Simulation summary

When TaNbWMo (F-43m, #216) is calculated with PET-MAD-S 1.6 (machine-learned potential), the volume is 17 Å³ per atom.